| Crystal | Space group | Case | Functional | Result |
|---|---|---|---|---|
| Mn₃CrS₆ | R-3 | zinc atom occupying a manganese lattice site (site 2 of 2), 1/9 substitution | r²SCAN+rVV10 | DOS within ~0.4 eV of EF 0.344 states/eV per atom; spin polarisation near the Fermi level 94.16 %; M_tot per cell 22 μB; largest local magnetic moment (spin contribution) 4.152 μB |
| NbTi₃Ge₅Si₃ | P2 | copper atom occupying a germanium lattice site (next to 4 Ge, 1 Nb, 5 Si and 4 Ti), 1/15 substitution | DFT-PBEsol | DOS within ~0.4 eV of EF 0.386 states/eV per atom |
| TaSi₇C₈ | Cm | - | vdW-DF-cx | DOS within ~0.4 eV of EF 0.165 states/eV per atom |
| Nb₃B₂ | P4/mbm | lead atom occupying a niobium lattice site (12-fold site), doped with 8.33% lead | AM05 | DOS within ~0.4 eV of EF 0.387 states/eV per atom |
| Ga₂Cu₂Y | Fmmm | - | DFT-PBEsol | DOS within ~0.4 eV of EF 0.470 states/eV per atom |
| CaMg5Sc4 | P4/mmm | - | DFT-r2SCAN | DOS within ~0.4 eV of EF 0.955 states/eV per atom |
| Ga2Al6N7P | P3m1 | - | DFT-PBEsol | DOS within ~0.4 eV of EF 0.079 states/eV per atom |
| TaV2Fe3 | P4/mmm | - | HISS | DOS within ~0.4 eV of EF 0.263 states/eV per atom |
| La₈Si₅As | I-4 | neutral interstitial boron atom, 28-atom supercell | DFT-HSE06 | DOS within ~0.4 eV of EF 0.457 states/eV per atom |
| In₆Au₇Sb₂ | P-3m1 | neutral gold vacancy defect (site 2 of 4), 45-atom supercell | DFT-r2SCAN | DOS within ~0.4 eV of EF 0.377 states/eV per atom |
| MnMgP | P4/nmm | tin atom occupying a magnesium lattice site, 1/8 substitution | DFT (LDA) | DOS within ~0.4 eV of EF 0.691 states/eV per atom; spin polarisation near the Fermi level -11.92 %; M_tot per cell 16.18 μB; largest local magnetic moment (spin contribution) 2.157 μB |
| Ta4CrRh | P2/m | - | OFR2 | DOS within ~0.4 eV of EF 0.647 states/eV per atom |
| Al₂InTiN₄ | Pm | - | DFT (LDA) | DOS within ~0.4 eV of EF 0.413 states/eV per atom; spin polarisation near the Fermi level 15.89 %; largest local magnetic moment (spin contribution) 0.413 μB |
| Al₄Pd₄Ca₃ | I-42m | - | r²SCAN+rVV10 | DOS within ~0.4 eV of EF 0.456 states/eV per atom |
| Sc₈C₃Se₃O | R-3m | phosphorus atom occupying a carbon lattice site, 1/6 substitution | DFT-r2SCAN | DOS within ~0.4 eV of EF 0.372 states/eV per atom |
| FeCaSrBaO₆ | F-43m | - | DFT-PBEsol | DOS within ~0.4 eV of EF 0.520 states/eV per atom; spin polarisation near the Fermi level -38.44 %; largest local magnetic moment (spin contribution) 2.205 μB |